With HSE, we obtain for Ga2AlN2As in P6_3mc, No. 186 a computed bandgap energy of 0.00 eV.
Calculations on ordered GaTe0.25Se0.75 in R3m, No. 160 with HSE06+D3 yield a computed bandgap energy of 1.66 eV.